Zn₆S₅Se [P3m1, no. 156], point defect As_S (site 3 of 5), 1/20 substitution / DFT-PBE / lattice parameter a 3.883 Å / length of lattice vector c 19.18 Å / ⟨d_NN⟩ (dopant site, 4-fold coordination) 2.427 Å / relative change in volume per atom 0.727 %